Computed values

HSE06 on r²SCAN geometries predicts that an O atom (bonded to 1 In, 1 Ga and 2 Zn; 2.90 Å from the defect) at interstitial H (charge -1; as a hydroxyl; nearest metals Zn at 2.4 Å, Zn at 2.4 Å, Zn at 2.4 Å, Ga at 2.6 Å and In at 2.7 Å) in amorphous In-Ga-Zn-O (In:Ga:Zn = 5:1:6) (remark: such values missed their lab check; a learned potential made the glass; it may ionize in a larger cell; metals trap two of the electrons, and in HSE06 such forms are almost never as stable as charge +1; includes a lasting rearrangement of the glass) has an electric quadrupole coupling constant C_Q of the O-17 nucleus of 2.77 MHz.
DFT-r2SCAN predicts that S-for-anion substituted Pca21 HfO2, 6.25% of the anion sites (stress-free, Hf32O60S4 cell, single domain, axis 1 the long one and 3 along the polarization as counted from fluorite) (remark: not checked against measurements) has a piezoelectric coefficient d33 of -3.2 pm/V, a piezoelectric coefficient d31 of -1.4 pm/V, a piezoelectric coefficient d32 of -3.5 pm/V, a piezoelectric coefficient d15 of -3.8 pm/V, a piezoelectric coefficient d24 of 8.1 pm/V and an effective d33,f of a film clamped by its substrate, along c of -4.87 pm/V.
rev-vdW-DF2 predicts that an ordered monolayer of the alcohol C12H26O (R-OH → RO* + H*, R = dodecyl, H* on a surface anion) on bare rutile TiO2(110) (2.61 molecules per nm², 1 per cell) (remark: this kind of calculation missed its lab check; sensitive to the slab's thickness; such changes were mostly too negative) has a Φ_coated − Φ_uncoated (step in E_vac at zero band bending) of -1.29 eV.
DFT-HSE06 predicts that diffusion of B-site Y via B vacancies in cubic BN (path: the lowest for long-range travel, charge -3) (remark: not checked against measurements) has a migration barrier E_m of 4.86 eV, a migration volume ΔV_m = ∂E_m/∂P of 0.8 Å³, a lowest slope of migration energy vs. tensile biaxial strain in the (001) plane among hop orientations of -156 meV/%, a biaxial strain sensitivity of the activation energy for migration, (001) plane, tension positive, signed maximum over orientations of 209 meV/%, a lower limit over orientations of the slope of hopping barrier versus tensile strain, uniaxial loading along [110] of -230 meV/% and a maximum strain derivative of the migration barrier over orientations, uniaxial stress along [110] (tensile strain positive) of 234 meV/%.
DFT-HSE06 gives the (In(Sc)–V(Sc)) defect complex in cubic Sc2O3 (in the lowest form on its migration path) (remark: a rival form or path lies close; not checked against measurements) a ΔV_rel (q = -3, E_F = E_V) of 13.7 Å³ and a relaxation volume in charge state -3 with the Fermi level at the conduction band minimum of 9.8 Å³.
BEEF-vdW on rev-vdW-DF2 geometries predicts that an ordered monolayer of the sulfonic acid C8H18O3S (R-SO3H → RSO3* + ½ H2, R = octyl) on clean Al(111) (3.63 molecules per nm², 1 per cell) (remark: this kind of calculation missed its lab check; such changes were mostly too negative; a thicker slab binds a little more weakly) has a ΔΦ of -0.75 eV.
PBEsol on r²SCAN geometries gives P on Hf's site in amorphous Hf41Si11N48 (mean over sites) (remark: not checked against measurements; a learned potential made the glass; some hops differ from the host atom's; only 1 site gave a value; sites were chosen for an easy hop of the host's atom) a vacancy binding energy, E_b, with a neighbouring Hf vacancy (positive if attractive) of 0.11 eV and an E_a(vacancy hop) − E_a(Hf self-hop), from barrier difference minus vacancy binding of 0.14 eV.
DFT-r2SCAN gives an O atom (bonded to 2 In and 1 Ga; 2.63 Å from the defect) at an O vacancy holding one H (charge -1; as H on metal; the missing O was bonded to 4 In; nearest metals In at 2.0 Å, In at 2.2 Å, In at 2.4 Å, In at 2.6 Å and Ga at 3.4 Å) in amorphous In-Ga oxide (In:Ga = 2:1) (remark: such values missed their lab check; a learned potential made the glass; it may ionize in a larger cell; metals trap two of the electrons, and in HSE06 such forms are almost never as stable as charge +1; includes a lasting rearrangement of the glass) an electric quadrupole coupling constant C_Q of the O-17 nucleus of 4.59 MHz and an EFG asymmetry parameter η of 0.65.
DFT-HSE06 gives the (Hf(La)–V(La)) defect complex in hexagonal La2O3 (P-3m1) (charge -3, spin 1/2, about C1 symmetry, nucleus: La with 7 O at 2.33 to 2.75 Å, 6.8 Å from the atom with the most spin) (remark: not fully relaxed; probably depends on the cell's size; the isotropic part lacks core polarization) a ¹³⁹La A-tensor principal component (smallest in magnitude) of 14.1 MHz, an intermediate-magnitude principal value of the HFC tensor A(¹³⁹La) of 14.6 MHz and a ¹³⁹La A-tensor principal component (largest in magnitude) of 15.2 MHz.
r²SCAN on HSE06 geometries predicts that the (Ge(Si)–Cu(i)) defect complex in alpha-quartz SiO2 (charge 0, spin 1/2, about C1 symmetry, nucleus: O with 2 Si at 1.65 to 1.66 Å and 1 Cu at 1.98 Å, 1.98 Å from the atom with the most spin) (remark: this charge is never the stable one; in a test radical the isotropic part was over 25% off the all-electron value) has an isotropic hyperfine interaction with the oxygen-17 nucleus of -23.3 MHz and an anisotropic ¹⁷O hyperfine coupling constant b (A∥ = a + 2b) of -3.31 MHz.
LAK on r²SCAN geometries gives the 84 O atoms in amorphous In-Ga-Zn-O (In:Ga:Zn = 1:1:4) (defect-free, quenched sample 5) (remark: such values missed their lab check; a learned potential made the glass) an overall mean magnitude of the ¹⁷O NMR quadrupolar coupling C_Q of 3.00 MHz, a mean absolute value of C_Q (e²qQ/h) for ¹⁷O at the 27 sites bound to 3 metal centres of 4.19 MHz and a mean absolute value of C_Q (e²qQ/h) for ¹⁷O at the 57 sites bound to 4 metal centres of 2.43 MHz.
RPBE//r²SCAN+rVV10 predicts that the reaction Sb(CH3)3(g) → Sb(CH3)2* + CH3* (dissociative adsorption; Sb(CH3)2 goes to the As atom and CH3 to the Ga atom) at a threefold atom at the trench's edge and the dimer atom that it bears (bare Ga and bare As) on bare GaAs(001)-β2(2×4) (2.55 nm² cell) (remark: r2SCAN+rVV10 missed its lab check on barriers; a higher saddle may lie on the way; a lower path may exist) has an activation energy with respect to the adsorbed reactant of 1.75 eV, a transition-state energy relative to the separated reactants of 1.54 eV and an E_a,rev of 1.84 eV.
r²SCAN+rVV10 predicts that the band of the bend of SiH bonded to three Si (the lower in wavenumber of 2 such; one mode per cell) at the reacting site after the step Si2H6(g) → SiH3* + SiH3* (at two bonded surface atoms (bare Si and bare Ge)) on otherwise hydrogen-covered silicon (110) face (1.3 nm² cell) (remark: the product may have lower forms) has a harmonic wavenumber of 610 1/cm and a harmonic band position after H → D exchange of 460 1/cm.
DFT-r2SCAN predicts that Mg substituting for Ni at the Σ3 (111)[1-10] symmetric tilt grain boundary in NiAl with the CsCl structure (one solute atom per 0.57 nm²) (remark: not checked against measurements; the fracture surfaces are metastable) has a free-surface minus interface segregation energy per solute atom (Rice-Wang, negative = embrittling), with the solute at its as-cleaved surface site of -0.98 eV, a W_sep(segregated) − W_sep(clean), as-cleaved solute position of -0.28 J/m² and a ΔE_seg,surf vs substitutional site in bulk NiAl, as-cleaved solute position, negative if bound of -1.30 eV.
PBE0-D3(BJ)/SMD//B3LYP-D4 with 12 explicit outer waters predicts that [Au(CH3N5)(OH)(H2O)2]²⁺(aq) ⇌ [Au(CH3N5)(OH)2(H2O)]⁺(aq) + H⁺(aq) (ligand, in any protonation state: 5-aminotetrazolate) (remark: the same calculation in ωB97M-V/SMD missed its lab check; the method's mean absolute error on like measurements is 2.2 log units) has a pKa (25 °C) of -1.0.
PBEsol ΔSCF on r²SCAN+rVV10 geometries predicts that a surface Hf atom (bonded to 6 O, and to Cl of the adsorbate; 1.1 Å below the adsorbate-free surface's top heavy atom; one of 2 alike) beside intact adsorbed TaCl5 on clean monoclinic HfO2(-111) slab (coverage 0.76 per nm²) (remark: its lab check passed, but had no case like this; less sure for a transition metal in a compound) has a Hf 4f7/2 relative binding energy (substrate line set to zero) of 0.09 eV.
G0W0@r²SCAN + r²SCAN relaxation energies gives the Nb(Ga) defect in ordered Ga0.875Al0.125As (F-43m) (an ordered alloy, on the 4a site with 4 As neighbours at a mean 2.46 Å) (remark: spin-orbit coupling matters here, and is left out; less sure for a partly filled d or f shell; a charge may not be stable; not converged with the cell's size; not checked against measurements) a (+/2+) defect level above the top of the valence band of 0.17 eV.
r²SCAN with half a core hole predicts that an O atom (neighbours In at 2.07 Å (which has 5 O), In at 2.08 Å (5 O), In at 2.17 Å (6 O); 2.62 Å from the defect) at an O vacancy (charge 0; the missing O was bonded to 3 In and 1 Zn; nearest metals In at 2.1 Å, In at 2.1 Å, Zn at 2.6 Å, In at 2.9 Å and Zn at 3.7 Å) in amorphous In-Ga-Zn-O (In:Ga:Zn = 10:1:1) (1 eV broadening, energy scale calibrated to ZnO's measured peak) (remark: such values missed their lab check; a learned potential made the glass) has an O K-edge absorption onset at a cross section of 0.25 Mb of 530.99 eV, an E_centroid (O K-edge XAS, 528–548 eV) of 538.24 eV, an O K-edge XAS peak position (1st of 2 peaks) of 533.0 eV and an E_peak (O K-edge XAS, 2nd of 2 peaks) of 539.0 eV.
r²SCAN+rVV10 predicts that the reaction C2H5* + H* → C2H6(g) (recombinative desorption) at two top atoms that face each other across a trough (Al-C2H5 and N-H) on AlN(10-10), otherwise clean (1.23 nm² cell) (remark: the saddle covers only part of the step) has a surface-normal dipole of the simulation cell at the TS minus that of the surface before reaction (positive outwards) of 0.27 e Å.
HSE06 on r²SCAN geometries predicts that an O atom (neighbours Ga at 1.89 Å (which has 3 O), Zn at 2.01 Å (4 O), Zn at 2.03 Å (4 O), Zn at 2.03 Å (4 O); 3.18 Å from the defect) at an O vacancy holding one H (charge 0; as H on metal; the missing O was bonded to 2 Ga and 1 Zn; nearest metals Ga at 1.8 Å, Ga at 1.8 Å, Zn at 1.9 Å, Zn at 3.3 Å and Zn at 3.4 Å) in amorphous Ga-Zn oxide (Ga:Zn = 1:5) (remark: a learned potential made the glass; it may ionize in a larger cell; this form is never the stable one in HSE06) has a l = 0 component of the spin population in the atom's PAW augmentation sphere of 0.006 electrons and a p-electron spin moment of the atom within its PAW sphere of 0.052 electrons.
rev-vdW-DF2 gives an ordered monolayer of the thiol C12H26S (R-SH → RS* + ½ H2, R = dodecyl) on clean Ti(0001) (5.39 molecules per nm², 2 per cell) (remark: not checked against measurements; r2SCAN+rVV10's magnetism here may be an artefact; without spin, though the layer may be magnetic) a reaction energy per molecule relative to the uncoated surface and gas-phase molecules (negative = favorable) of -3.72 eV and a reaction energy per unit area relative to the uncoated surface and gas-phase molecules (negative = favorable) of -20.0 eV/nm².
DFT-HSE06 predicts that an H-treated OSi2≡Si dangling bond near the interface of the Hf0.5Zr0.5O2/SiO2 bilayer on Si(001) (0.5 Å into the Si from interface 4, the lower (001) face of Si against SiO2) (remark: one site in one model; a lower structure may be missing; this method missed its lab check) has a passivation reaction energy referenced to molecular H2 (E_F at Si mid-gap, negative = exothermic) of -1.37 eV.
r²SCAN+rVV10 gives a shorted FeCAP made of (001)-oriented Pca21 Hf0.5Zr0.5O2 and (100)-oriented, oxygen-terminated RuO2 electrodes (8 cation planes thick, ordered alloy, rutile RuO2 strained to fit the film, abrupt single-domain model, polarization counted from cubic fluorite, with 1/2 O added and 1/2 H added for each outermost cation at its top interface, polarized away from the top interface, at the interface that the polarization points toward) (remark: not checked against measurements; the film became distorted at an interface; the film reconstructed here) a surface density of contacts between the film's Zr and the electrode's Ru of 7.6 per nm², a closest Zr(film)···Ru(electrode) contact of 2.96 Å and an avg. contact length, film Zr to electrode Ru of 3.24 Å.
DD-PBE0 on HSE06 geometries predicts that the (W(Hf)–V(O)) defect complex in ordered Hf0.5Zr0.5O2 (Pc) (polar orthorhombic phase, Hf and Zr in alternate (001) planes, charge -1, spin 1/2, on the O site with 1 Hf and 2 Zr at a mean 2.11 Å, about C1 symmetry) (remark: this charge is never the stable one; the ground state is unsure) has an integrated spin density summed over all Hf sites of 0.01 electrons, an integrated spin density summed over all O sites of 0.19 electrons, an integrated spin density summed over all W sites of 0.81 electrons and an integrated spin density summed over all Zr sites of -0.01 electrons.
CCSD(T)//ωB97X-D3(BJ) predicts that the abstraction reaction Al(CH3)3 + NH2 → Al(CH2)(CH3)2 + NH3 in the gas phase has an enthalpy change from reactants to products at 298 K of -38.7 kJ/mol.
RPBE on rescaled r²SCAN geometries predicts that one additional F atom incorporated in an amorphous Ta4N matrix (in one cell, at the highest saddle of the easiest endless path, with nearby atoms Ta 2.15, Ta 2.17, Ta 2.23, Ta 2.30 Å away, without zero-point energy) (remark: not checked against measurements; for H in metallic glasses such barriers are mostly above the measured ones; a learned potential made the glass) has an activation energy Q_p for permeation from gaseous F2 on a per-atom basis of -0.69 eV.
B3LYP-D4/C-PCM with 12 explicit outer waters predicts that [Sc(C6H5O7)(OH)(H2O)3]⁻ in aqueous solution (capped trigonal prismatic, singlet, ligand bound by 1 alcohol OH and 2 carboxyl O, protonated at coordinated alcohol O; ligand, in any protonation state: citrate) has a ⟨r(Sc–O_carboxyl)⟩ of 2.162 Å, a mean Sc–OH(alcohol) bond length of 2.273 Å, a mean scandium–oxygen distance for coordinated OH⁻ of 2.044 Å, a Sc–water bond distance (avg.) of 2.228 Å, a total number of HBs donated to the outer solvating waters of 5 and a hydrogen-bond number N_HB (donor: outer waters, acceptor: solute) of 9.
r²SCAN ΔSCF on r²SCAN+rVV10 geometries predicts that a surface O atom (bonded to 3 Cu, and to C of the adsorbate; 0.2 Å below the adsorbate-free surface's top heavy atom) beside intact adsorbed hexafluoroacetylacetone (enol) on bare, unpassivated (111) Cu2O (coverage 0.81 per nm²) (remark: its lab check passed, but had no case like this; another termination may be more stable; the surface is metastable, as it has a lower form; includes a rearrangement of the slab; at best metastable, as a reacted form is lower) has a BE(O 1s) relative to E_vac of the surface prior to adsorption (single-line experimental calibration) of 537.24 eV, an O 1s relative binding energy (substrate line set to zero) of 1.51 eV, an O 1s CLS in the initial-state approximation, relative to the substrate peak of 0.87 eV and an O 1s core-level shift from the substrate line (final-state part only) of 0.64 eV.
optB88-vdW//rev-vdW-DF2 gives the elementary step RuCl2(CO)3* → RuCl2(CO)2* + CO* on Ru(0001) at an Cl precoverage of 3.9 nm⁻² (1.02 nm² cell) (remark: the same calculation in rev-vdW-DF2 missed its lab check on clean surfaces' barriers; the saddle has no imaginary mode on a rigid slab; the layer rearranges into a higher form than its reference, and a lower one may exist) a TS energy shift, covered minus clean surface, gas-referenced of 0.76 eV.
DFT-HSE06 predicts that the I(Se) defect in 2H-MoSe2 (with the pure elements as reservoirs) (remark: not converged with the cell's size; not checked against measurements) has a formation energy at the VBM for charge state 0 of 2.05 eV.
ωB97M-V/C-PCM//B3LYP-D4 gives aqueous-phase scission of the indium–nitrogen bond in In(OH)2(H2O)-NH2 (a molecular model for InN) by HCl (3 further explicit waters, etchant at 1 mol/L, its parts already together, a path on which the metal first binds the new group) (remark: this method missed its lab check; the change with temperature is unreliable; the metal has fewer neighbors than in many solids, so may react far more easily than its film; the metal may hold too few waters; ωB97M-V's barriers on metals are below measured ones) a log10 of the Eyring rate constant per bond (s⁻¹) at 80 °C and 1 M preassociated etchant of 5.0.
PBE0-D3(BJ)/SMD//B3LYP-D4 gives the aqueous cleavage of the Al-Sb bond of Al(OH)2(H2O)-SbH2 (a cluster model of AlSb) by HCl (3 further explicit waters, etchant at 1 mol/L, its parts already together, a path on which the metal first binds the new group) (remark: this method missed its lab check; the change with temperature is unreliable; the metal has fewer neighbors than in many solids, so may react far more easily than its film; the metal may hold too few waters; ωB97M-V's barriers on metals are below measured ones) a log10 of the Eyring rate constant per bond (s⁻¹) at 80 °C and 1 M preassociated etchant of 6.3.